Computed values

## loss of CO from gas-phase FeF(CO)₄⁺ to form FeF(CO)₃⁺
ωB97M-V//ωB97X-D3(BJ) results
remark: not checked against measurements; far from the other functionals; a ground state's spin is unsure
energy of dissociation at 0 K: 0.50 eV

## the gas-phase dissociation TeMeCl⁺ → TeMe + Cl⁺
ωB97M-V//ωB97X-D3(BJ) results
remark: not checked against measurements
energy of dissociation at 0 K: 7.27 eV

## gas-phase dissociation Y(OMe)3⁻ → Y(OMe)2⁻ + OCH3
ωB97M-V//ωB97X-D3(BJ) results
remark: not checked against measurements
energy of dissociation at 0 K: 4.27 eV

## gas-phase fragmentation of CF₃OCHF₂⁺ to F⁺ and neutral CHF₂OCF₂, parent molecule: difluoromethyl trifluoromethyl ether
ωB97M-V//ωB97X-D3(BJ) results
remark: not checked against measurements; the ion is at best metastable
energy of dissociation at 0 K: 10.34 eV

## gas-phase dissociation NbMe5⁺ → NbMe4 + CH3⁺
ωB97M-V//ωB97X-D3(BJ) results
remark: not checked against measurements
energy of dissociation at 0 K: 3.76 eV

## gas-phase dissociation Ga(CH2tBu)Cl2⁺ → GaCl2 + CH2tBu⁺ (rearranged)
ωB97M-V//ωB97X-D3(BJ) results
remark: not checked against measurements
energy of dissociation at 0 K: 0.05 eV

## breakup of the free negative ion SiH(OH)₂⁻ into Si(OH)₂ and H⁻ fragments
ωB97M-V//ωB97X-D3(BJ) results
remark: not checked against measurements
energy of dissociation at 0 K: 2.00 eV

## gas-phase dissociation Ir(Me-amd)(CO)⁺ → Ir(Me-amd) + CO⁺, Me-amd: N,N'-dimethylacetamidinato
ωB97M-V//ωB97X-D3(BJ) results
remark: not checked against measurements
energy of dissociation at 0 K: 10.51 eV

## gas-phase dissociation GeEt⁺ → Ge + C2H5⁺
ωB97M-V//ωB97X-D3(BJ) results
remark: not checked against measurements; an atom's spin-orbit lowering may be too small
energy of dissociation at 0 K: 3.67 eV

## breakup of the free negative ion MoO₂ClBr⁻ into MoO₂Br and Cl⁻ fragments
ωB97M-V//ωB97X-D3(BJ) results
remark: not checked against measurements
energy of dissociation at 0 K: 3.36 eV

## reaction SnF₄⁺(g) → SnF₃⁺(g) + F(g)
ωB97M-V//ωB97X-D3(BJ) results
remark: not checked against measurements
energy of dissociation at 0 K: 0.63 eV

## gas-phase dissociation tBu-dad⁺ → (CH3)3CNCHCHN + tBu⁺, parent molecule: 1,4-di-tert-butyl-1,4-diazabutadiene
ωB97M-V//ωB97X-D3(BJ) results
remark: not checked against measurements; the ion is at best metastable
energy of dissociation at 0 K: 1.44 eV